Simulation summary

At the RPBE level, a (11-21)-oriented NiReP surface (P-62m) shows a DFT (RPBE) adsorption energy for N* of -0.73 eV, a DFT (RPBE) adsorption energy for O* of -0.30 eV and a RPBE adsorption energy difference E_ads(N) − E_ads(O) of -0.43 eV. At the RPBE level, a (001)-oriented Rh6SiAsP surface (I4mm) shows a DFT (RPBE) adsorption energy for N* of -0.45 eV, a DFT (RPBE) adsorption energy for O* of 0.80 eV and a RPBE adsorption energy difference E_ads(N) − E_ads(O) of -1.25 eV. According to RPBE, a (001)-oriented alpha-Ir2NdSi2 surface has a DFT (RPBE) adsorption energy for N* of -0.98 eV. At the RPBE level, a (001)-oriented Ir3Co5P4 surface (P-42m) shows a DFT (RPBE) adsorption energy for N* of -0.23 eV, a DFT (RPBE) adsorption energy for O* of 0.26 eV and a RPBE adsorption energy difference E_ads(N) − E_ads(O) of -0.50 eV. According to RPBE, a (10-10)-oriented BiScLi surface (P63/mmc) has a DFT (RPBE) adsorption energy for N* of -2.63 eV. According to RPBE, a (20-21)-oriented Rh6LuSiP3 surface (P-6m2) has a DFT (RPBE) adsorption energy for N* of 0.25 eV, a DFT (RPBE) adsorption energy for O* of -0.25 eV and a RPBE adsorption energy difference E_ads(N) − E_ads(O) of 0.50 eV. According to RPBE, the (101) surface of ScCoSn (Pnma) has a DFT (RPBE) adsorption energy for N* of -0.80 eV. At the RPBE level, a (100)-oriented antiperovskite SnLa3C surface shows a DFT (RPBE) adsorption energy for N* of -1.48 eV.